Computed values

PdCoTiZr (P4mm); BEEF-vdW; V/N 16 Å^3/atom